Calculated properties

GeP, Si<sub>P</sub> in a sheet, 1-in-18 replacement by HSE06 (remark: doubtful) => ionisation energy 5.81 eV
Al<sub>3</sub>RhMg<sub>2</sub> in No. 194, neutral Mg<sub>Rh</sub>, calculated in a cell of 36 atoms by r2SCAN => mean outward relaxation of the nearest neighbours around the defect 0.129 Å, largest host-atom relaxation distance 0.137 Å